Computed values

Within DD-r2SCAN, the (C(O)–Sn(Hf)) defect complex in baddeleyite-type HfO2 (O site, CN = 3 (Hf), d_avg = 2.08 Å, M = 0 μB (q = +2), 1 μB (q = +1), metastable at q = +1) (remark: it has rearranged away from the named sites; one charge is never the lowest (negative U); from an extrapolated curve; such barriers missed their lab check, and real ones can be far lower) is found to have a classical electron capture barrier at charge +2 from the configuration coordinate diagram of 0.09 eV.

Within HSE06 ΔSCF on r2SCAN+rVV10 geometries, a C atom (in C5H16NSi, which has no bond to the surface; bonded to 3 H and Si; one of 3 alike) of reacted SiMe3(NMe2) (turned into C5H16NSi (with H from the slab, with no bond to the surface)) on cubic (zinc-blende) ZnS(110) with a 1:1 H2S:top-layer Zn ratio, one third of the H2S split to SH + H (θ = 0.82 nm⁻²) (remark: not checked against measurements; the surface is metastable, as it has a lower form; other products may be lower) is found to have a shift in carbon 1s binding energy from its value for C bonded to 3 H and one Si in N,N-dimethyltrimethylsilylamine vapour of 0.85 eV.

Within r2SCAN meta-GGA, In-doped monoclinic HfO2 (P21/c) with In on 6.25% of cation sites and charge-compensating vacancies on 1.56% of O sites (ε_xx = ε_yy = 0% referred to the polar phase's (111) plane, this phase's own lowest-energy orientation, one SQS realization, Hf30In2O63) (remark: not checked against measurements; the monoclinic phase is strongly distorted) is found to have a ΔE vs. polar Pca21 film of 18.7 meV per formula unit.

Within r2SCAN+rVV10, one Se atom on free-standing monolayer h-BN with a Stone–Wales defect (relaxed defect has inequivalent sides, one taken as the top) (remark: r2SCAN+rVV10 missed the one such barrier measured; bonds of the sheet break open; new bonds form within the sheet; a lower site may be missing; the atom heals the defect; the atom probably desorbs more easily than it passes) is found to have a penetration barrier from the landing site, approaching from above of 3.35 eV and a barrier for passage through the layer for an atom arriving from below, measured from where it lands of 3.35 eV.

Within DFT (PBEsol), the band of the rock of CH2 bonded to two C (mixed with the rock of CH3 bonded to C; the lower in wavenumber of 2 such; one mode per cell) at the reacting site after the step Ru(EtCp)2 → C14H17Ru* + H* (Ru(EtCp)2 dissociates at a C-H bond of an ethyl's CH3) on iridium(111) carrying a quarter monolayer of oxygen in fcc hollows, (2×2) (1.0 nm² per periodic cell) (remark: such values missed their lab check in r2SCAN+rVV10; the product may have lower forms) is found to have a harmonic vibrational frequency of 758 cm^-1.

the dissociation of adsorbed SiH3CH3 into adsorbed CH3 and SiH3 on Si-terminated CoSi2(111) with 5.4 preadsorbed Co atoms per nm² (slab cell with a surface area of 1.12 nm²) was studied in rev-vdW-DF2 (remark: this method missed its lab check on clean surfaces' barriers; only an estimate, as no saddle converged; it binds differently on the clean surface), where its TS energy shift, covered minus clean surface, gas-referenced equals -2.61 eV.

Within optB86b-vdW on r2SCAN geometries, Nb solute in ZrN [Fm-3m, #225] (Δμ_i ≤ 0 and vacancy E_f ≥ 0 as the only bounds on the rich limits, no limits from other compounds) (remark: not checked against measurements) is found to have an equilibrium E_a for interstitial diffusion from the ground-state site, Zr-rich of 10.08 eV and an equilibrium E_a for interstitial diffusion from the ground-state site, N-rich of 12.90 eV.

cleavage of SiH2Cl2* into SiHCl2* + H* on a NbSi2(10-12) slab terminated by Si and pre-covered by 7.8 CH3O per nm² (slab cell with a surface area of 1.53 nm²) was studied in harmonic transition-state theory on RPBE//rev-vdW-DF2 (remark: the saddle has no imaginary mode on a rigid slab; the surface itself rearranges; the layer rearranges into a higher form than its reference, and a lower one may exist), where its log₁₀ of the reaction probability per gas-surface collision at 300 °C, without blocking by the layer equals -30.6.

Within r2SCAN meta-GGA, Be on Ga's site next to Ti on Ga's site in beta-Ga2O3 [C2/m] (in its lowest form at each charge) (remark: not checked against measurements) is found to have a lowest principal elastic dipole moment at charge 0 (positive sign: defect expands the lattice) of -9.0 eV, an intermediate eigenvalue of the elastic dipole tensor in charge state 0 (positive for lattice expansion) of -7.1 eV and a largest eigenvalue of the defect force-dipole tensor at charge 0 (positive when the defect expands the lattice) of -5.9 eV.

Within HSE06 hybrid DFT, polar orthorhombic (Pca21) Hf0.5Zr0.5O2 with Sc on 6.25% of the cation sites and H on 3.12% of the anion sites (stress-free, one quasi-random Hf15Zr15Sc2O62H2 cell) (remark: not checked against measurements) is found to have a lattice constant a of 5.245 angstrom, a b-axis lattice parameter of 5.042 angstrom and a unit-cell edge c of 5.075 angstrom.

(CH3)2NNH2 adsorbed on Mo(110) precovered with 10.7 NH per nm² (1.12 nm² cell) was studied in rev-vdW-DF2, where its longest intra-adsorbate C-N bond length equals 1.46 angstrom and its N–N bond length in the adsorbate equals 1.43 angstrom.

The band of the Si-N stretch of NH2 bonded to Hf and Si (one mode per cell) at the reacting site after the step N-Hf(NH2)(NMe2)2* + NH3 → N-Hf(NH2)2(NMe2)* + HNMe2 (earlier: Hf(NMe2)4 binds at N-H and loses NMe2 as HNMe2, then NH3 replaces the grafted group's NMe2 with NH2, releasing HNMe2) on (0001) face of beta-Si3N4 carrying 6.0 NH2 sites and 6.0 NH sites per nm² (1.5 nm² per periodic cell) was studied in rev-vdW-DF2 (remark: such values missed their lab check in r2SCAN+rVV10; the product may have lower forms), where its harmonic vibrational frequency equals 770 cm^-1.

Within r2SCAN meta-GGA, Ir interstitial in a-La2Hf2O7 (q = +1, ensemble mean over amorphous models, lowest-energy site in each) (remark: a learned potential made the glass) is found to have a q_Bader(Ir) of 0.41 e and a net magnetic moment (spin) of 0.0 μ_B.

Be(Zr) in monoclinic ZrO2 [P21/c, #14] (charge -2, C1 symmetry, local vibrational mode: the highest of 2) was studied in r2SCAN meta-GGA (remark: its lab check passed, but had no case like this), where its Δω_harm (¹⁶O → ¹⁸O at an O site 1.53 Å from the defect Be) equals -9.3 cm^-1.

An O atom (bonded to 3 Ga; 2.69 Å from the defect) at an O vacancy with one H 3.4 Å away (charge -1; as H on metal; the missing O was bonded to 2 Ga and 2 Zn; the metals nearest to the vacant site are Zn at 1.3 Å, Zn at 1.6 Å, Ga at 2.3 Å, In at 2.8 Å and Ga at 3.2 Å) in a-InGaZnO4 cooled at a rate of 3 × 10¹² K/s was studied in LAK on r2SCAN geometries (remark: such values missed their lab check; a learned potential made the glass; it may ionize in a larger cell; metals trap two of the electrons, and in HSE06 such forms are almost never as stable as charge +1), where its ¹⁷O quadrupole coupling C_Q (eQV_zz/h) equals 5.48 MHz.

Within BEEF-vdW on rev-vdW-DF2 geometries, an ordered monolayer of the carboxylic acid C13H26O2 (R-COOH → RCOO* + ½ H2, R = dodecyl) on bare Cu(110) surface (Γ = 5.58 molecules nm⁻², 1/cell) (remark: this kind of calculation missed its lab check; such changes were mostly too negative; a thicker slab binds a little more weakly) is found to have a coating-induced work function change of 0.10 eV.

the reaction SiN(CH3)2* → N(CH3)2* + Si* on Mo/Si-terminated tetragonal MoSi2(110) was studied in r2SCAN+rVV10//rev-vdW-DF2 (remark: not checked against measurements), where its ΔE_rxn (species adsorbed separately) equals 0.07 eV.

single-layer α-In2Se3-structured AlGaTe3 with atomic planes Te/Al/Te/Ga/Te from the bottom up (relaxed from polar initial positions, fourfold metal on the lower side, sixfold on the upper) was studied in HSE06 on r2SCAN+rVV10 geometries (remark: not checked against measurements; the polar form is unstable; another form is lower than the polar one), where its 2D polarization P_z (+z upward, normal to the layers) equals -8.75 pC/m and its electrostatic potential step ΔV (upper minus lower vacuum) equals -0.988 V.

Within B3LYP-D4/C-PCM, the intermediate in the aqueous cleavage of the Al-N bond of AlCl2(H2O)-NHAl(OH)2(H2O) (a cluster model of AlN) by HF with H3O⁺ (3 further explicit waters, etchant at 1 mol/L, its parts already together, a path on which the metal first binds the new group; at this point: with the bond whole and a new group other than water on the metal) is found to have an internuclear distance of the scissile Al–N bond to the leaving group of 1.966 angstrom, a new Al–F bond length of 1.798 angstrom and a ∠(new ligand–central atom–leaving group) of 97 degrees.

Within r2SCAN meta-GGA, Pt(i) in ZnO (in the lowest-energy configuration along its migration path) (remark: a rival form or path lies close; not checked against measurements) is found to have an Ω_rel at q = 0 of 19.4 Å^3.

Within HSE06 hybrid DFT, Mn(Si) in sinoite (Si2N2O) (charge -1, spin 2, about C1 symmetry, nucleus: Mn with 1 O at 1.81 Å and 3 N at 1.87 to 1.96 Å, part of the defect and with the most spin) (remark: transition-metal guests' couplings missed their lab check; the orbital term is left out, and may be large) is found to have a principal value of A(⁵⁵Mn) with the smallest absolute value of -65.2 MHz, an intermediate-magnitude principal value of the ⁵⁵Mn hyperfine tensor of -108 MHz, a ⁵⁵Mn principal hyperfine coupling constant (largest in magnitude) of -157 MHz and a contact hyperfine coupling of manganese-55 arising from core spin polarization of -228 MHz.

initially bare Pd(111), after adsorbing 1.3 Br per nm² (0.79 nm² cell) was studied in RPBE//r2SCAN+rVV10 (remark: its electronic state is in doubt; r2SCAN+rVV10 missed its lab check on level shifts; r2SCAN+rVV10's magnetism here may be an artefact), where its work function (WF) equals 5.00 eV and its work function change relative to the unmodified surface equals -0.03 eV.

Within HSE06 on r2SCAN geometries, the nearest metal to an H on metal at an O vacancy holding one H (charge -1; with two electrons trapped on metals) in amorphous In-Ga-Zn oxide (In:Ga:Zn = 2:1:2) (remark: such values missed their lab check; a learned potential made the glass; most sites may ionize in a larger cell; some sites include a lasting rearrangement of the glass; most sites are probably less stable than at charge +1) is found to have a gallium-71 quadrupolar coupling magnitude C_Q averaged across 7 sites where the atom is gallium of 20.3 MHz, a lowest absolute value of e²qQ/h (C_Q) for ⁷¹Ga among 7 such sites occupied by gallium of 12.6 MHz, a greatest absolute value of e²qQ/h (C_Q) for ⁷¹Ga among 7 such sites occupied by gallium of 26.8 MHz, a standard deviation (1σ) of the magnitude of the ⁷¹Ga quadrupolar coupling constant C_Q over 7 sites where that atom is Ga of 4.8 MHz, an average magnitude of ⁷¹Ga C_Q in GaO_3H_1 environments (4 sites) of 21.2 MHz and an average magnitude of ⁷¹Ga C_Q in GaO_4H_1 environments (3 sites) of 19.2 MHz.

An O atom (bonded to 3 Ga; 3.65 Å from the defect) at an O vacancy holding two H (charge +2; as one H on metal and a hydroxyl; the missing O was bonded to 1 In, 1 Ga and 1 Zn; nearest metals Ga at 2.1 Å, Zn at 2.2 Å, In at 2.7 Å, Ga at 2.8 Å and Zn at 3.1 Å) in non-crystalline In–Ga–Zn oxide with [In]:[Ga]:[Zn] = 1:4:1 was studied in r2SCAN meta-GGA (remark: not checked against measurements; a learned potential made the glass; without the cell's charged background, about 0.2 eV higher per unit of positive charge; with the core hole its sign may differ), where its ΔE_B(O 1s, initial state) with respect to the pristine-film O average equals 0.15 eV and its initial-state chemical shift of the O 1s XPS binding energy from the same atom's defect-free value equals 0.18 eV.